Computed values

Within HSE06//r2SCAN+rVV10, the removal of one surface atom as NH3(g) on restructured a-Si3N4 with NH2 and NH groups after adsorption of 0.9 HCl molecules per nm² (1.16 nm² cell) (remark: not checked against measurements; a rebuilt layer, which a real surface needn't reach; an upper bound; one patch of a glass that a learned potential made) is found to have a removal energy (at the easiest site found, with any ligands taken from the surface) of 2.92 eV.